In2ZnS4 (Fd-3m), neutral In antisite on the Zn site, 28-atom supercell, referenced to the pure elements; DFT-LDA; formation energy 1.04 eV